MgSi2O5 (space group Cmcm, orthorhombic) | PBEsol | hole effective mass m_h* harmonically averaged over directions 2.651 m0 | polycrystalline shear modulus in the Voigt-Reuss-Hill approximation 83.72 GPa | Hill-averaged Young's modulus 216.3 GPa | Poisson's ratio (Voigt–Reuss–Hill average) 0.292 | longitudinal wave velocity of the polycrystalline aggregate 9.012 km s⁻¹
Pt3SeS5 (space group Cm, monoclinic), 2D sheet, N = 2 layers | mTASK (remark: doubtful) | hole effective mass m_h* harmonically averaged over directions 0.792 m0
Zn4Al3InN4O4 (space group P1, triclinic) | PBEsol | hole effective mass m_h* harmonically averaged over directions 1.562 m0 | median of the optical transition energies 7.459 eV | excess enthalpy over a mechanical mixture of Pca21 ZnAlNO and Pca21 ZnInNO 14.45 meV atom⁻¹
InGa3TeSe3 (space group Cm, monoclinic) | PBEsol+D3(BJ) | hole effective mass m_h* harmonically averaged over directions 0.258 m0
Mg2ZrO4 (space group C2/m) | PBEsol | hole effective mass m_h* harmonically averaged over directions 0.907 m0
Ga3SiCP2N (space group Pm, monoclinic) | MS-B86bl | hole effective mass m_h* harmonically averaged over directions 0.391 m0 | excess enthalpy over a mechanical mixture of Pm Ga3SiCN3 and Pm Ga3SiCP3 81.68 meV atom⁻¹
MgCdS2 (space group Cm, monoclinic) | GLLB-SC | hole effective mass m_h* harmonically averaged over directions 0.707 m0
Sr4TeS3 (space group Pm-3m, cubic) | GLLB-SC | hole effective mass m_h* harmonically averaged over directions 0.509 m0
MgCd3Se2Te2 (space group Cm, monoclinic) | PBEsol | hole effective mass m_h* harmonically averaged over directions 0.204 m0 | polycrystalline shear modulus in the Voigt-Reuss-Hill approximation 14.27 GPa | Hill-averaged Young's modulus 38.70 GPa | maximum phonon frequency at Γ (simulation cell) 277.5 cm-1 | Poisson's ratio (Voigt–Reuss–Hill average) 0.356 | longitudinal wave velocity of the polycrystalline aggregate 3.487 km s⁻¹
AsSe2 (space group C2/m, monoclinic), 2D sheet, 1L nanosheet | r2SCAN+rVV10 | hole effective mass m_h* harmonically averaged over directions 0.257 m0
Ga3Al3SbP2As3 (space group Cm, monoclinic) | PBEsol | hole effective mass m_h* harmonically averaged over directions 0.205 m0 | polycrystalline shear modulus in the Voigt-Reuss-Hill approximation 41.48 GPa | Hill-averaged Young's modulus 104.4 GPa | maximum phonon frequency at Γ (simulation cell) 397.2 cm-1 | excess enthalpy over a mechanical mixture of R3m GaAlPAs and R3m GaAlSbAs 0.502 meV atom⁻¹ | Poisson's ratio (Voigt–Reuss–Hill average) 0.258
Li2TeF6 (space group P312, trigonal) | LDA | hole effective mass m_h* harmonically averaged over directions 1.836 m0
Be2Zn4TeSe5 (space group Cm, monoclinic) | r2SCAN | hole effective mass m_h* harmonically averaged over directions 0.339 m0 | polycrystalline shear modulus in the Voigt-Reuss-Hill approximation 33.14 GPa | Hill-averaged Young's modulus 85.00 GPa | excess enthalpy over a mechanical mixture of P3m1 BeZn2Te3 and P3m1 BeZn2Se3 32.43 meV atom⁻¹ | Poisson's ratio (Voigt–Reuss–Hill average) 0.282 | longitudinal wave velocity of the polycrystalline aggregate 4.640 km s⁻¹
Hf2S3Se (space group Pm, monoclinic), 2D sheet, N = 3 layers | optB88-vdW | hole effective mass m_h* harmonically averaged over directions 0.234 m0
HgZn4Te5 (space group Imm2, orthorhombic) | LDA | hole effective mass m_h* harmonically averaged over directions 0.135 m0
BiSbTe3 (space group Pmn21, orthorhombic), 2D sheet, N = 2 layers | TM (remark: doubtful) | hole effective mass m_h* harmonically averaged over directions 0.449 m0